Simulation summary

- trigonal Hg3Be3Se4Te2 (space group P3m1, trigonal): WC (remark: doubtful: it includes the strain energy of another functional's geometry) formation energy -0.3 eV per atom
- WSSe (space group P-6m2), +2.4% shear strain between [1-100] and [0001]: HSE06+D3 mean distance to the nearest neighbour 2.452 Å, shortest distance from S to its first shell of neighbours 2.403 Å, longest distance from S to its first shell of neighbours 2.405 Å